First-principles data

* Ba5Ca (space group Amm2), (010) surface, 8.5 Å film: hybrid DFT (HSE06) (remark: doubtful: the cells may differ in a second way, such as a distortion that only some of them made, so their differences needn't come from the stated change) work function Φ 2.37 eV
* IrNi3B2 (iridium nickel boride) (space group C2/m), (110) face, 10.1 Å slab: HISS work function Φ 5.20 eV
* ReGaSi (space group P4/nmm), (110) surface, 4.5 Å film: mTASK (remark: doubtful) work function Φ 4.00 eV
* PdWP2 (palladium tungsten phosphide) (space group P63/mmc), (11-20) face, 8.5 Å slab: hybrid DFT (HSE06) work function Φ 4.76 eV